Computed values

Pd2 Sb1 Ti1 in P4/mmm; PET-OMAD-S (machine-learned potential); compression modulus: 153 GPa
Mg5 Nb1 O6 in C2/m; r²SCAN; ΔH$_f$: -2.49 eV/atom
CdNiC2O6 in R-3, +2% biaxial strain in the (0001) plane; PBEsol; highest spin moment of any atom: 1.602 μB; strain energy: 5.746 meV/atom; direction-averaged in-plane stress σ$_{ip}$ (positive for tension): 4.577 GPa
Ir7 Mo1 in Fm-3m; SevenNet-0 (machine-learned potential); frequency of the lowest Γ-point optical mode (negative values denote imaginary frequencies): 18.67 cm⁻¹
B1 Ga1 Mo2 in P6$_3$/mmc; SG4; density of states within about 0.2 eV of the Fermi energy: 0.539 states/eV per atom
Hf1 Sc1 Sn1 in P4/nmm; SOGGA; V/N: 22.5 Å³ per atom
C54 TiSi2 in Fddd, -0.8% biaxial strain in the (100) plane; mBEEF; density of states within about 0.2 eV of the Fermi energy: 0.341 states/eV per atom
As4 Ga2 P1 Sb3 in Imm2; HSE06; V/N: 27.2 Å³ per atom
MgTiAuZn in F-43m; PBEsol; frequency of the lowest Γ-point optical mode (negative values denote imaginary frequencies): 104.5 cm⁻¹
F6 Ge1 Li1 Rb1 in P312, at the lattice parameters of CsLiGeF$_6$; HSE06; theoretical bandgap: 8.33 eV
Ca2 Ir1 Si1 in Amm2; PBEsol; compression modulus: 56 GPa
Be1 Cd1 S1 Se1 in Pmn2$_1$; HSE06+BSE; refractive index at λ = 589 nm from the Bethe–Salpeter equation: 2.675
Ge2 Mo5 V1 in P-4m2; r²SCAN; electron-phonon resistivity at 300 K: 21.8 uOhm cm
Pt2 Sr1 Y1 Zn2 in P-3m1; PET-OMat-S (machine-learned potential); ΔH$_f$: -0.83 eV/atom
chalcopyrite ZnSnAs$_2$, -0.5% biaxial strain parallel to (001); evGW@r²SCAN; theoretical bandgap: 0.68 eV; vs expt.: unstrained ZnSnAs2 (I-42d): band gap 0.7 eV
B19 TiAu, -2% biaxial strain parallel to (100); PBEsol; theoretical bandgap: 0.00 eV